Y2CdSe4 [I41/amd], P substituting for Se, 1 in 16 by HSE06 → calculated widest gap near the Fermi level 0.842 eV, calculated gap between filled and empty levels 0.000 eV
HgPo [P3_121], Ga on the Hg site, 1 out of 12 by SCAN (remark: doubtful: it includes the strain energy of another functional's geometry) → substitution energy 0.20 eV
ZrTiTa2Si8 [Amm2], neutral Ti-on-Si antisite (next to 4 Si, 2 Ta and 2 Ti), 36-atom cell, μ_i = μ_i(pure element) by r²SCAN → formation energy 0.39 eV
zircon-type LuVO4 [I4_1/amd], W on the Lu site, with 25% tungsten by rev-vdW-DF2+U → net spin moment of the cell 2.999 μB, largest spin moment on one atom 1.825 μB